Computed values

1. Cs4RbCa2As3 (I4/mmm): RPBE (remark: doubtful: it includes the strain energy of another functional's geometry) mixing energy relative to Rb5Ca2As3 and Cs5Ca2As3 in the I4/mmm structure 1.829 meV per atom